Simulation summary

| crystal | symmetry | case | functional | Ead (intact H₂, r2SCAN) [eV] |
|---|---|---|---|---|
| orthorhombic Ba₂SiO₄ | - | (001) slab | r2SCAN meta-GGA | -0.10 |
| PuSi₂ (plutonium silicide) | No. 191 | (101̄1) slab | r2SCAN meta-GGA | -0.18 |
| YNiGe2 | Cmcm | (010) surface | r2SCAN meta-GGA | -0.15 |
| Ta₂NbC₃ (tantalum niobium carbide) | No. 71 | (103) slab | r2SCAN meta-GGA | -0.10 |
| RaNb₂O₆ (radium niobium oxide) | No. 14 | (102̄) slab | r2SCAN meta-GGA | -0.11 |
| ScO | Pmmn | (031) surface | r2SCAN meta-GGA | -0.18 |
| YPS | Pnma | (100) surface | r2SCAN meta-GGA | -0.18 |
| Y3Ge4 | Cmcm | (010) surface | r2SCAN meta-GGA | -0.21 |